Ba2Sr4TiO8 in #139 was studied in HSE (remark: doubtful: the cell and its end members may not have kept one structure), where its mixing energy relative to Sr6TiO8 and Ba6TiO8 in the Fm-3m structure equals 30.51 meV per atom.